* Zr3GeO8 (I-42m), Li-for-Ge substitution, on 1 of 4 sublattice sites: r2SCAN+rVV10 net spin moment of the cell 3 μB, largest spin moment on one atom 0.469 μB
* Y2VO5 (yttrium vanadium oxide) (C2/c), Sb-for-vanadium substitution, on 1 of 4 sublattice sites: r2SCAN+rVV10 net spin moment of the cell 2 μB, largest spin moment on one atom 0.770 μB
* Ba3SrTa2O9 (barium strontium tantalum oxide) (P-3m1), Ir-for-Ta substitution, on 1 of 4 sublattice sites: DFT-LDA net spin moment of the cell 2 μB, largest spin moment on one atom 1.028 μB
* Mg2AgGaSe4 (magnesium silver gallium selenide) (I-42m), Pt-for-Ag substitution, on 1 of 8 sublattice sites: optB88-vdW net spin moment of the cell 1 μB, largest spin moment on one atom 0.523 μB
* Mg6SnO8 (magnesium tin oxide) (Fm-3m), Ag-for-Mg substitution, on 1 of 24 sublattice sites: DFT (PBEsol) net spin moment of the cell 1 μB, largest spin moment on one atom 0.433 μB
* Ga3Al2N2P3 (Cm), neutral Ga-site vacancy (site 1 of 3), calculated in a cell of 30 atoms: r2SCAN+rVV10 net spin moment of the cell 1 μB, largest spin moment on one atom 0.389 μB
* Sn5Ge5Si2 (P3m1), Al-for-Ge substitution (site 1 of 5), on 1 of 15 sublattice sites: HSE06 hybrid DFT (remark: doubtful) net spin moment of the cell 0.500 μB, largest spin moment on one atom 0.036 μB
* tetragonal strontium hafnate (I4/mcm), Rh-for-Hf substitution, on 1 of 6 sublattice sites: DD-r2SCANH net spin moment of the cell 1 μB
* FrTl3I4 (francium thallium iodide) (Cmmm), neutral Tl-site vacancy (site 1 of 2), calculated in a cell of 32 atoms: BEEF-vdW net spin moment of the cell 0.972 μB, largest spin moment on one atom 0.082 μB
* monoclinic zinc tungstate, Mo-for-Zn substitution, on 1 of 4 sublattice sites: r2SCAN+rVV10 net spin moment of the cell 4 μB, largest spin moment on one atom 1.834 μB
* rock-salt cadmium sulfide, Sc-for-Cd substitution, on 1 of 16 sublattice sites: DFT-LDA (remark: doubtful) net spin moment of the cell 0.000 μB, largest spin moment on one atom 0.000 μB
* ZrCl2I2 (P2/c), neutral interstitial Cu atom, calculated in a cell of 30 atoms: DFT-LDA (remark: doubtful: a missing or small moment may come from starting with too little spin, or none) net spin moment of the cell 0.003 μB, largest spin moment on one atom 0.002 μB
* Hf3Zr2SSe9 (P3m1), neutral Zr vacancy (site 2 of 2), 45-atom cell: rVV10 (remark: doubtful: the moment doesn't fit the electron count, so bands are partly filled on this k-mesh) net spin moment of the cell 1.752 μB, largest spin moment on one atom 0.217 μB
* gadolinium tantalate (GdTaO4) (P2/c), Si-for-O substitution (4-fold site), on 1 of 16 sublattice sites: DFT (PBEsol) net spin moment of the cell 28 μB, largest spin moment on one atom 6.864 μB
* δ-strontium metasilicate, Cr-for-Si substitution (site 3 of 3), on 1 of 6 sublattice sites: HLE17 net spin moment of the cell 2.002 μB, largest spin moment on one atom 1.916 μB
* intermetallic Pt7Cu (Fm-3m), Co-for-Pt substitution (next to 12 Pt), on 1 of 28 sublattice sites: DFT (PBEsol) (remark: doubtful) net spin moment of the cell 3.513 μB
* CuCNS (P63mc), Si-for-N substitution, on 1 of 8 sublattice sites: DFT (PBEsol) (remark: doubtful: the moment doesn't fit the electron count, so bands are partly filled on this k-mesh) net spin moment of the cell 0.645 μB, largest spin moment on one atom 0.064 μB
* Cs2AgAs (cesium silver arsenide) (Cmcm), neutral Cs-site vacancy, calculated in a cell of 32 atoms: r2SCAN meta-GGA net spin moment of the cell 0.990 μB, largest spin moment on one atom 0.079 μB
* Ca2AuN (Cmcm), Bi substituting for Au, 25% Bi: r2SCAN+D3(BJ) (remark: doubtful: the moment doesn't fit the electron count, so bands are partly filled on this k-mesh) net spin moment of the cell 1.039 μB, largest spin moment on one atom 0.145 μB
* ordered Mg0.5Cd0.5S (P-4m2), Au-for-Mg substitution, on 1 of 8 sublattice sites: PBEsol+D3(BJ) net spin moment of the cell 0.932 μB, largest spin moment on one atom 0.260 μB
* Cs2Tl3Br5 (cesium thallium bromide) (C2/m), Zn-for-Tl substitution (6-fold site), on 1 of 9 sublattice sites: r2SCAN+rVV10 net spin moment of the cell 1 μB, largest spin moment on one atom 0.131 μB
* alpha-NiMoO4 (C2/m), Sb substituting for Ni (site 2 of 2), 1 in 4: TASK net spin moment of the cell 4.989 μB, largest spin moment on one atom 1.701 μB
* InPO4 (I41/amd), Pb substituting for In, 1 in 8: r2SCAN meta-GGA net spin moment of the cell 1 μB, largest spin moment on one atom 0.297 μB
* Ba3Sb2O (Pbam), Si substituting for Sb (site 1 of 2), 1 in 16: HSE06 hybrid DFT net spin moment of the cell 1 μB, largest spin moment on one atom 0.277 μB
* wurtzite zinc telluride (P63mc), Fe-for-Zn substitution, 12.5% Fe-doped: BLYP net spin moment of the cell 4 μB, largest spin moment on one atom 3.412 μB
* intermetallic Ni4AuIn (F-43m), neutral Ni-site vacancy, calculated in a cell of 24 atoms: PBEsol+SOC (remark: doubtful) net spin moment of the cell 2.491 μB
* Ca2Ga2O5 (calcium gallium oxide) (Ima2), Cd-for-Ga substitution (4-fold site), 12.5% Cd-doped: HSE06 hybrid DFT (remark: doubtful) net spin moment of the cell 1 μB
* Sn2TiO4 (P42/mbc), Sc substituting for Sn, 1 in 8: HLE16 net spin moment of the cell 0.999 μB, largest spin moment on one atom 0.400 μB
* CsTlBr2 (cesium thallium bromide) (R-3m), neutral Tl self-interstitial, calculated in a cell of 28 atoms: r2SCAN meta-GGA net spin moment of the cell 1 μB, largest spin moment on one atom 0.178 μB
* sulvanite-type copper vanadium selenide, neutral interstitial H atom, calculated in a cell of 32 atoms: rSCAN net spin moment of the cell 1 μB, largest spin moment on one atom 0.931 μB
* magnesium orthogermanate (Mg2GeO4) (Imma), Ga-for-Ge substitution, on 1 of 4 sublattice sites: BEEF-vdW net spin moment of the cell 0.999 μB, largest spin moment on one atom 0.140 μB
* intermetallic Ca8AuBi5 (I-4), neutral Bi-on-Ca antisite (site 2 of 2), calculated in a cell of 28 atoms: DFT (PBEsol) net spin moment of the cell 0.970 μB, largest spin moment on one atom 0.131 μB